According to PBEsol+D3(BJ), a two-dimensional (2D) nanosheet of Cd3Pb2SiCl18 (in the Zn3Pb2SiCl18 lattice) has an electron affinity (EA) of 6.14 eV.